First-principles data

monoclinic Cu2SiS3 (Cc)
functional: r2SCAN
remark: signs depend on the cell's orientation
frequency-doubling coefficient d33: 24.0 pm/V
frequency-doubling coefficient d32: 18.0 pm/V
frequency-doubling coefficient d12: -15.6 pm/V
frequency-doubling coefficient d11: 12.9 pm/V
frequency-doubling coefficient d13: -8.97 pm/V
frequency-doubling coefficient d31: 7.86 pm/V